Computed values

Compound  Space group  System  Theory  Remark  Formation energy [eV]
intermetallic MoNiCu  P-6m2  neutral Mo antisite on the Ni site, 36-atom cell, from the pure elements  PBEsol  doubtful  1.89
intermetallic W₃Ru₃Pt₂  Pmmm  neutral Pt monovacancy, 32-atom cell, from the pure elements  HSE06  doubtful: it includes the strain energy of another functional's geometry  4.59